DFT results

With r²SCAN+rVV10, we obtain for polar orthorhombic (Pca21) ZrO2 with Y on 12.5% of the cation sites and Nb on 12.5% of the cation sites (stress-free, one quasi-random Zr24Y4Nb4O64 cell) a mean Bader charge on Y atoms of 2.25 e, a mean Bader charge on Zr atoms of 2.69 e, a mean Bader charge on Nb atoms of 2.87 e and a mean Bader charge on O atoms of -1.33 e.

Calculations on t-Hf0.5Zr0.5O2:Y (P42/nmc) with 6.25% Y on the cation sublattice and 1.56% charge-compensating V_O on the O sublattice (zero pressure, one Hf15Zr15Y2O63 SQS) with r²SCAN+rVV10 yield a mean Bader charge on Y atoms of 2.26 e, a mean Bader charge on Hf atoms of 2.73 e, a mean Bader charge on Zr atoms of 2.70 e and a mean Bader charge on O atoms of -1.36 e.

Calculations on t-Hf0.5Zr0.5O2:Y (P42/nmc) with 6.25% Y on the cation sublattice and 1.56% charge-compensating V_O on the O sublattice (polar-phase (001) in-plane lattice, ε_∥ = +1%, this phase in its lowest-energy epitaxial orientation, single quasirandom Hf15Zr15Y2O63 supercell) with r²SCAN+rVV10 (remark: the tetragonal cell is distorted, and is tetragonal only on average) yield a mean Bader charge on Y atoms of 2.27 e, a mean Bader charge on Hf atoms of 2.73 e, a mean Bader charge on Zr atoms of 2.69 e and a mean Bader charge on O atoms of -1.36 e.

With r²SCAN+rVV10, we obtain for antipolar orthorhombic (Pbca) ZrO2 with Y on 6.25% of the cation sites and compensating vacancies on 1.56% of the O sites (stress-free, one quasi-random Zr30Y2O63 cell) a mean Bader charge on Y atoms of 2.23 e, a mean Bader charge on Zr atoms of 2.69 e and a mean Bader charge on O atoms of -1.35 e.

Calculations on antipolar Pbca HfO2 co-doped with 12.5% Y and 6.25% Ce on the cation sublattice and charge-compensated by 3.12% vacancies on the O sublattice (zero pressure, one Hf26Y4Ce2O62 SQS) with r²SCAN+rVV10 yield a mean Bader charge on Y atoms of 2.25 e, a mean Bader charge on Hf atoms of 2.72 e, a mean Bader charge on Ce atoms of 2.40 e and a mean Bader charge on O atoms of -1.36 e.

Calculations on tetragonal (P42/nmc) ZrO2 with Y on 12.5% of the cation sites, Ce on 6.25% of the cation sites and compensating vacancies on 3.12% of the O sites (stress-free, one quasi-random Zr26Y4Ce2O62 cell) with r²SCAN+rVV10 yield a mean Bader charge on Y atoms of 2.26 e, a mean Bader charge on Zr atoms of 2.69 e, a mean Bader charge on Ce atoms of 2.41 e and a mean Bader charge on O atoms of -1.35 e.

With r²SCAN+rVV10, we obtain for antipolar Pbca ZrO2 co-doped with 3.12% Y and 3.12% Sc on the cation sublattice and charge-compensated by 1.56% vacancies on the O sublattice (zero pressure, one Zr30YScO63 SQS) a mean Bader charge on Y atoms of 2.25 e, a mean Bader charge on Zr atoms of 2.69 e, a mean Bader charge on Sc atoms of 2.09 e and a mean Bader charge on O atoms of -1.35 e.

Calculations on Y,Nb-codoped polar orthorhombic HfO2 (Pca2₁) with 6.25% Y and 6.25% Nb on the cation sites (zero pressure, one Hf28Y2Nb2O64 SQS) with r²SCAN+rVV10 yield a mean Bader charge on Y atoms of 2.25 e, a mean Bader charge on Hf atoms of 2.73 e, a mean Bader charge on Nb atoms of 2.88 e and a mean Bader charge on O atoms of -1.35 e.

Calculations on Y/P co-doped tetragonal HfO2 (P42/nmc) with 9.38% Y and 9.38% P on the cation sites (zero pressure, one Hf26Y3P3O64 SQS) with r²SCAN+rVV10 (remark: the tetragonal cell is distorted, and is tetragonal only on average) yield a mean Bader charge on Y atoms of 2.26 e, a mean Bader charge on Hf atoms of 2.73 e, a mean Bader charge on P atoms of 3.87 e and a mean Bader charge on O atoms of -1.40 e.

With r²SCAN+rVV10, we obtain for polar orthorhombic (Pca21) Hf0.5Zr0.5O2 with Y on 12.5% of the cation sites and Ta on 12.5% of the cation sites (stress-free, one quasi-random Hf12Zr12Y4Ta4O64 cell) a mean Bader charge on Y atoms of 2.25 e, a mean Bader charge on Hf atoms of 2.73 e, a mean Bader charge on Zr atoms of 2.69 e, a mean Bader charge on Ta atoms of 3.03 e and a mean Bader charge on O atoms of -1.35 e.

Calculations on yttrium and scandium co-doped monoclinic HfO2 (P21/c) on 3.12% and 3.12% of cation sites respectively, with 1.56% of O sites vacant for charge compensation (zero pressure, one Hf30YScO63 SQS) with r²SCAN+rVV10 yield a mean Bader charge on Y atoms of 2.24 e, a mean Bader charge on Hf atoms of 2.72 e, a mean Bader charge on Sc atoms of 2.09 e and a mean Bader charge on O atoms of -1.36 e.

With r²SCAN+rVV10, we obtain for polar o-ZrO2 with 6.25% of the cations replaced by Y and 1.56% of the O sites left vacant as compensation (polar-phase (001) in-plane lattice, ε_∥ = +2%, this phase in its lowest-energy epitaxial orientation, single quasirandom Zr30Y2O63 supercell) a mean Bader charge on Y atoms of 2.24 e, a mean Bader charge on Zr atoms of 2.69 e and a mean Bader charge on O atoms of -1.35 e.

Calculations on t-Hf0.5Zr0.5O2:Y (P42/nmc) with 12.5% Y on the cation sublattice and 3.12% charge-compensating V_O on the O sublattice (polar-phase (111) in-plane lattice, ε_∥ = -2%, this phase in its lowest-energy epitaxial orientation, single quasirandom Hf14Zr14Y4O62 supercell) with r²SCAN+rVV10 yield a mean Bader charge on Y atoms of 2.26 e, a mean Bader charge on Hf atoms of 2.73 e, a mean Bader charge on Zr atoms of 2.69 e and a mean Bader charge on O atoms of -1.37 e.

With r²SCAN+rVV10, we obtain for antipolar orthorhombic (Pbca) HfO2 with Y on 6.25% of the cation sites, Ti on 3.12% of the cation sites and compensating vacancies on 1.56% of the O sites (stress-free, one quasi-random Hf29Y2TiO63 cell) a mean Bader charge on Y atoms of 2.25 e, a mean Bader charge on Hf atoms of 2.73 e, a mean Bader charge on Ti atoms of 2.35 e and a mean Bader charge on O atoms of -1.36 e.

With r²SCAN+rVV10, we obtain for 12.5 cat.% Y-doped monoclinic (P21/c) HfO2 with charge-compensating vacancies on 3.12% of the oxygen sites and the dopants filling consecutive cation planes perpendicular to the c axis of the polar phase (fully relaxed Hf28Y4O62 supercell) a mean Bader charge on Y atoms of 2.23 e, a mean Bader charge on Hf atoms of 2.72 e and a mean Bader charge on O atoms of -1.37 e.

Calculations on P42/nmc HfO2 containing 12.5 cation% Y, 6.25 cation% Ge and compensating vacancies on 3.12% of O sites (zero pressure, one Hf26Y4Ge2O62 SQS) with r²SCAN+rVV10 (remark: the tetragonal cell is distorted, and is tetragonal only on average) yield a mean Bader charge on Y atoms of 2.25 e, a mean Bader charge on Hf atoms of 2.73 e, a mean Bader charge on Ge atoms of 2.51 e and a mean Bader charge on O atoms of -1.37 e.

Calculations on Y,Nb-codoped polar orthorhombic ZrO2 (Pca2₁) with 6.25% Y and 6.25% Nb on the cation sites (polar-phase (001) in-plane lattice, ε_∥ = 0%, this phase in its lowest-energy epitaxial orientation, single quasirandom Zr28Y2Nb2O64 supercell) with r²SCAN+rVV10 yield a mean Bader charge on Y atoms of 2.25 e, a mean Bader charge on Zr atoms of 2.69 e, a mean Bader charge on Nb atoms of 2.88 e and a mean Bader charge on O atoms of -1.34 e.

Calculations on polar orthorhombic (space group No. 29) Hf0.5Zr0.5O2 co-substituted with Y (6.25% of cation sites) and Sc (6.25% of cation sites) plus compensating O-site vacancies (3.12% of O sites) (zero pressure, one Hf14Zr14Y2Sc2O62 SQS) with r²SCAN+rVV10 (remark: the polar phase is strongly distorted) yield a mean Bader charge on Y atoms of 2.26 e, a mean Bader charge on Hf atoms of 2.73 e, a mean Bader charge on Zr atoms of 2.69 e, a mean Bader charge on Sc atoms of 2.11 e and a mean Bader charge on O atoms of -1.36 e.

With r²SCAN+rVV10, we obtain for (Y, Ta) co-doped monoclinic ZrO2 (P21/c) with 6.25% Y and 6.25% Ta on the cation sites (polar-phase (001) in-plane lattice, ε_∥ = +2%, this phase in its lowest-energy epitaxial orientation, single quasirandom Zr28Y2Ta2O64 supercell) a mean Bader charge on Y atoms of 2.24 e, a mean Bader charge on Zr atoms of 2.68 e, a mean Bader charge on Ta atoms of 3.04 e and a mean Bader charge on O atoms of -1.34 e.

Calculations on polar orthorhombic (Pca21) ZrO2 with Y on 12.5% of the cation sites and compensating vacancies on 3.12% of the O sites ((111) film at +2% biaxial strain, one quasi-random Zr28Y4O62 cell) with r²SCAN+rVV10 (remark: the polar phase is strongly distorted; a more distorted form of the stress-free polar phase is lower) yield a mean Bader charge on Y atoms of 2.26 e, a mean Bader charge on Zr atoms of 2.68 e and a mean Bader charge on O atoms of -1.36 e.

With r²SCAN+rVV10, we obtain for Hf0.5Zr0.5O2 in the tetragonal P42/nmc structure with Y replacing 6.25% of the cations and F replacing 3.12% of the anions (zero pressure, one Hf15Zr15Y2O62F2 SQS) a mean Bader charge on Y atoms of 2.27 e, a mean Bader charge on Hf atoms of 2.73 e, a mean Bader charge on Zr atoms of 2.70 e, a mean Bader charge on O atoms of -1.36 e and a mean Bader charge on F atoms of -0.81 e.

With r²SCAN+rVV10, we obtain for Y/Ta co-doped tetragonal ZrO2 (P42/nmc) with 12.5% Y and 12.5% Ta on the cation sites (zero pressure, one Zr24Y4Ta4O64 SQS) a mean Bader charge on Y atoms of 2.27 e, a mean Bader charge on Zr atoms of 2.70 e, a mean Bader charge on Ta atoms of 3.00 e and a mean Bader charge on O atoms of -1.34 e.

With r²SCAN+rVV10, we obtain for monoclinic (P21/c) HfO2 with Y on 18.8% of the cation sites and compensating vacancies on 4.69% of the O sites (stress-free, one quasi-random Hf26Y6O61 cell) a mean Bader charge on Y atoms of 2.24 e, a mean Bader charge on Hf atoms of 2.71 e and a mean Bader charge on O atoms of -1.38 e.

With r²SCAN+rVV10, we obtain for yttrium and scandium co-doped monoclinic ZrO2 (P21/c) on 6.25% and 6.25% of cation sites respectively, with 3.12% of O sites vacant for charge compensation (zero pressure, one Zr28Y2Sc2O62 SQS) a mean Bader charge on Y atoms of 2.25 e, a mean Bader charge on Zr atoms of 2.68 e, a mean Bader charge on Sc atoms of 2.10 e and a mean Bader charge on O atoms of -1.35 e.

Calculations on yttrium and gallium co-doped monoclinic ZrO2 (P21/c) on 6.25% and 6.25% of cation sites respectively, with 3.12% of O sites vacant for charge compensation (zero pressure, one Zr28Y2Ga2O62 SQS) with r²SCAN+rVV10 yield a mean Bader charge on Y atoms of 2.24 e, a mean Bader charge on Zr atoms of 2.68 e, a mean Bader charge on Ga atoms of 2.00 e and a mean Bader charge on O atoms of -1.35 e.

With r²SCAN+rVV10, we obtain for (Y, F)-codoped ZrO2 in the antipolar Pbca structure (12.5% cation and 6.25% anion substitution, respectively) (zero pressure, one Zr28Y4O60F4 SQS) a mean Bader charge on Y atoms of 2.26 e, a mean Bader charge on Zr atoms of 2.69 e, a mean Bader charge on O atoms of -1.35 e and a mean Bader charge on F atoms of -0.82 e.

With r²SCAN+rVV10, we obtain for yttrium and gallium co-doped monoclinic Hf0.5Zr0.5O2 (P21/c) on 3.12% and 3.12% of cation sites respectively, with 1.56% of O sites vacant for charge compensation (zero pressure, one Hf15Zr15YGaO63 SQS) a mean Bader charge on Y atoms of 2.24 e, a mean Bader charge on Hf atoms of 2.72 e, a mean Bader charge on Zr atoms of 2.68 e, a mean Bader charge on Ga atoms of 1.99 e and a mean Bader charge on O atoms of -1.35 e.

With r²SCAN+rVV10, we obtain for (Y, P) co-doped monoclinic Hf0.5Zr0.5O2 (P21/c) with 9.38% Y and 9.38% P on the cation sites (zero pressure, one Hf13Zr13Y3P3O64 SQS) (remark: a more distorted form of the stress-free monoclinic phase is lower) a mean Bader charge on Y atoms of 2.24 e, a mean Bader charge on Hf atoms of 2.71 e, a mean Bader charge on Zr atoms of 2.68 e, a mean Bader charge on P atoms of 3.78 e and a mean Bader charge on O atoms of -1.38 e.

Calculations on monoclinic (P21/c) ZrO2 with Y on 12.5% of the cation sites, Ti on 6.25% of the cation sites and compensating vacancies on 3.12% of the O sites (stress-free, one quasi-random Zr26Y4Ti2O62 cell) with r²SCAN+rVV10 yield a mean Bader charge on Y atoms of 2.24 e, a mean Bader charge on Zr atoms of 2.67 e, a mean Bader charge on Ti atoms of 2.32 e and a mean Bader charge on O atoms of -1.34 e.

With r²SCAN+rVV10, we obtain for polar orthorhombic (Pca21) Hf0.5Zr0.5O2 with Y on 12.5% of the cation sites, Ce on 6.25% of the cation sites and compensating vacancies on 3.12% of the O sites (stress-free, one quasi-random Hf13Zr13Y4Ce2O62 cell) (remark: the polar phase is strongly distorted; a more distorted form of the stress-free polar phase is lower) a mean Bader charge on Y atoms of 2.26 e, a mean Bader charge on Hf atoms of 2.72 e, a mean Bader charge on Zr atoms of 2.68 e, a mean Bader charge on Ce atoms of 2.41 e and a mean Bader charge on O atoms of -1.36 e.

With r²SCAN+rVV10, we obtain for tetragonal (P42/nmc) HfO2 with Y on 6.25% of the cation sites and compensating vacancies on 1.56% of the O sites (clamped to the polar phase's (111) plane at -3% biaxial strain, in its own lowest orientation, one quasi-random Hf30Y2O63 cell) (remark: the tetragonal cell is distorted, and is tetragonal only on average) a mean Bader charge on Y atoms of 2.26 e, a mean Bader charge on Hf atoms of 2.72 e and a mean Bader charge on O atoms of -1.37 e.

With r²SCAN+rVV10, we obtain for P42/nmc ZrO2 containing 6.25 cation% Y, 3.12 cation% Si and compensating vacancies on 1.56% of O sites (zero pressure, one Zr29Y2SiO63 SQS) a mean Bader charge on Y atoms of 2.26 e, a mean Bader charge on Zr atoms of 2.70 e, a mean Bader charge on Si atoms of 3.29 e and a mean Bader charge on O atoms of -1.36 e.